DFT results

HSE06 gives ThCl4 (I41/amd) a calculated band-gap energy of 5.32 eV. HSE06 predicts that tetragonal AuThN (No. 141) has a calculated band-gap energy of 0.11 eV.